Computed values

According to DFT-LDA, CuNiAl4Ru4 (space group P4/m) (remark: doubtful: it includes the strain energy of another functional's geometry) has an energy of mixing from CuAl2Ru2 and NiAl2Ru2 in the P4/m structure of -3.835 meV/atom.